Within r²SCAN+rVV10, a W vacancy near the interface of amorphous Al₂O₃ on monolayer WSe₂ (3.2 Å from interface 2 on the monolayer WSe₂ side, 6-fold Se-coordinated site) (remark: one site in one model; the carrier is trapped on other atoms nearby; the same calculation in HSE06 missed its lab check) is found to have an E_t − E_V (0/-1, ML WSe₂) of 0.35 eV.
near-interface V_O, amorphous HfO₂ on 1L WSe₂ (6.3 Å deep in the a-HfO₂ layer measured from interface 1, bonded to 3 Hf) was studied in r²SCAN+rVV10 (remark: one site in one model; one charge is only metastable; the glass itself may hold the carrier; a nearby site is lower; a lower state of another sort isn't counted; includes a wider rearrangement of the stack; not converged with the cell's size; a lower structure may be missing; the same calculation in HSE06 missed its lab check), where its E_t − E_V (+2/+1, ML WSe₂) equals 1.76 eV and its E_t − E_V (+2/0, ML WSe₂) equals 1.82 eV.